{"compound": "rock-salt HgSe", "method": "DFT (PBEsol)", "density of states within about 0.2 eV of the Fermi level [states/eV per atom]": 0.502, "mean Fermi velocity [10⁵ m/s]": 6.809}